At the PBEsol on HSE06 geometries level, a Ca_Al-C_N pair in wurtzite AlN (charge +1, spin 1/2, about Cs symmetry, nucleus: N with 3 Al at 1.90 to 1.94 Å and 1 Ca at 2.23 Å, with the most spin) (remark: this charge is never the stable one) shows an isotropic part of the nitrogen-14 hyperfine tensor of 13.9 MHz, a ¹⁴N dipolar HFCC A_dip (A∥ = A_iso + 2A_dip) of 24.5 MHz, a quadrupolar coupling constant CQ for nitrogen-14 of 3.21 MHz and a Voronoi atomic spin population ρ of 0.522 electrons.